Q: What does DFT-r2SCAN give for Si-terminated CoSi2(111)/Ru(0001) coincidence interface with S on the Co site (substituting on the most compressed Co site, one solute atom per 0.86 nm², matched at 7:13 surface cells, rotated by 5.2°, Ru strained by 2% and 2%) (remark: not checked against measurements; an idealized interface, with no sites tried inside the Ru)?
A: The energy of the segregated solute minus that of the solute on a substitutional site in bulk CoSi2 is 0.35 eV.